Computed values

According to r²SCAN on r²SCAN+rVV10 geometries, a Sb atom (in C4H10O2Sb; bonded to 2 O, and to O of the surface) of the adsorbed product of the step O-H* + Sb(OEt)3 → O-Sb(OEt)2* + EtOH on α-cristobalite SiO2(101) with 4.9 Q³ silanols/nm² (coverage 0.61 × 10¹⁴ cm⁻²) (remark: the product may have lower forms) has a ground-state q_Bader(Sb) of 1.94 e.
At the RPBE//rev-vdW-DF2 level, the reaction Cu(CF2C(O)CHC(CF3)O)(cod)* → Cu(CF2C(O)CHC(CF3)O)* + cod* on Al/Cu-terminated η2-CuAl(001) (axes b < c < a) (cod: 1,5-cyclooctadiene) (remark: only an estimate, as no saddle converged) shows a forward barrier E_a,fwd, referenced to the adsorbed reactant of 0.92 eV.